{"compound": "pyridine adsorbed on bare tetragonal SrTiO3(001), TiO2-ended", "system": "coverage 0.83 per nm², intact", "method": "r2SCAN+rVV10", "remark": "the real surface's reconstruction is left out", "length of the shortest adsorbate-to-surface N-Ti bond [Å]": 2.20}